DFT results

SmMn2 (Cmcm); r²SCAN+DMFT at 600 K with a fixed double counting, paramagnetic, with an assumed rate for phonons; resistivity at 600 K by DMFT: 138 μΩ cm; paramagnet's Seebeck coefficient at 600 K by DMFT: 5 μV/K